First-principles data

Compound, Case, Method, Remark, ¹⁷O quadrupole coupling constant (C_Q) [MHz], Asymmetry ηQ of the quadrupole coupling tensor
"InGaZnO4 (amorphous, quench rate = 3 K/ps)", "O atom (bonded to 1 In, 2 Ga and 1 Zn; 2.79 Å from the defect) at an O vacancy holding one H (charge +1; as H on metal; the missing O was bonded to 1 In, 1 Ga and 2 Zn; nearest metals Ga at 1.9 Å, Zn at 2.1 Å, Zn at 2.5 Å, In at 2.6 Å and Ga at 3.5 Å)", r²SCAN, such values missed their lab check; a learned potential made the glass, -3.67, 0.75